compound, symmetry, system, functional, result
AgMnSe2, Cm, -, DFT (r2SCAN), volume 21.7 Å³ per atom
Na2LaTcO6, P2_1, -, DFT (r2SCAN), volume 13.0 Å³ per atom
TiSn, P6_3/mmc, -, DFT (r2SCAN), density 6.22 g/cm³; energy above competing phases 219 meV/atom; cohesive energy 4.12 eV/atom; states at Fermi level 0.45 per eV per atom
Sc2InS4, Fd-3m, -, DFT (r2SCAN), formation energy -1.71 eV per atom
Li2Mg2S3, R-3m, -, r2SCAN+rVV10, volume 16.3 Å³ per atom
RbAuAl2Te4, I4_1/acd, -, DFT (r2SCAN), volume 35.7 Å³ per atom
CuBO2, I-42d, temperature: 300, Boltzmann equation in r2SCAN+U, "mean lattice thermal conductivity at 300 K by the Boltzmann equation in r2SCAN+U 10.20 W/(m K); lattice thermal conductivity in r2SCAN+U at 300 K in the worst direction 9.90 W/(m K); ratio of the best direction's lattice thermal conductivity to the worst's at 300 K by the Boltzmann equation in r2SCAN+U 1.09; mean width of the phonons, as a share of their frequency, at 300 K by the Boltzmann equation in r2SCAN+U 2.66 %; share of the lattice thermal conductivity that is tunnelling between modes at 300 K by the Boltzmann equation in r2SCAN+U 5.09 %"
Y5SiS4, I4/m, -, DFT (r2SCAN), magnetic moment 0.00 μB per atom
AsTeSe4, C2/m, -, r2SCAN+D4, formation energy 0.01 eV per atom
aluminium vanadate, Cmcm, -, DFT (r2SCAN), formation energy -2.84 eV per atom
NaTaW2Si6N12, P-62m, -, DFT (r2SCAN), volume 11.3 Å³ per atom
SrAg2Si2, I4/mmm, spin-orbit: if heavy, DFT (r2SCAN), "phonon-limited resistivity at 300 K along the best direction in r2SCAN, with any correction for spin-orbit coupling 7.68 μΩ cm; ratio of the highest to the lowest resistivity by direction in r2SCAN, with any correction for spin-orbit coupling 1.58; phonon-limited resistivity at 77 K by Ziman's formula in r2SCAN, with any correction for spin-orbit coupling 1.43 μΩ cm; rise of the phonon-limited resistivity with temperature at 300 K in r2SCAN, with any correction for spin-orbit coupling 0.377 % per K; Drude lifetime of the electrons at 300 K in r2SCAN, with any correction for spin-orbit coupling 16.8 fs; plasma energy in r2SCAN, with any correction for spin-orbit coupling 5.36 eV"
Pb4AsP3, P-1, -, strained cells' stresses (r2SCAN+rVV10), "longitudinal modulus, as AMSET was given it 47 GPa"
Rb3ReO5, P2_1, -, "r2SCAN0, of the electrons alone, at long wavelengths", birefringence 0.080; refractive index 1.569
KTaSi2O7, P4bm, "gap: own, wavelength: 589, thickness: 500", "r2SCAN with independent particles and r2SCAN's gap, at long wavelengths", long-wave refractive index by independent particles 1.75; long-wave birefringence by independent particles 0.077
CuHg2AlTe4, I-42m, -, hybrid DFT (HSE06), calculated least direct gap 0.96 eV; density 6.65 g/cm³
C16H20B2N2, P-1, -, r2SCAN+D4, shear modulus 5 GPa; Young's modulus 14 GPa
Cu3GaS4, I-42m, "element: S, hole: whole", "r2SCAN, with a whole hole", first inflection of the S K edge with a whole hole 2469.0 eV; first peak of the S K edge with a whole hole 2469.6 eV; cross-section at the first peak of the S K edge with a whole hole 0.033 Mb; tallest peak of the S K edge with a whole hole 2475.6 eV
Ta3MnFe4Sb4, P-43m, -, DFT (r2SCAN), volume 17.3 Å³ per atom
AgO2, P-3m1, -, r2SCAN+rVV10, "spin polarisation of the current, negative for the minority spin 0.00 %; root-mean-square Fermi velocity 2.97 10⁵ m/s; lowest plasma frequency of any direction 1.40 eV; resistivity times mean free path 18.8 10⁻¹⁶ Ω m²; resistivity times mean free path, along the best axis 14.1 10⁻¹⁶ Ω m²; resistivity times mean free path, along the worst axis 56.9 10⁻¹⁶ Ω m²"
SrAcGaTiO6(111) slab, P2_1/m, -, DFT (r2SCAN), ionization energy 5.76 eV
B2OS2, R-3m, -, rev-vdW-DF2, magnetic moment 0.00 μB per atom
RbCrTiV2O8, P-1, -, r2SCAN+U, volume 11.5 Å³ per atom
AgAuGa2S4, Pbam, -, r2SCANh, calculated least direct gap 2.08 eV; calculated band gap with spin-orbit coupling 2.02 eV; density 5.39 g/cm³; energy above competing phases 18 meV/atom